Q: What does DFT-r2SCAN give for Zr4Al3C6 (P6_3/mmc, no. 194)?
A: The γ (most stable face and termination) is 1.75 J/m2.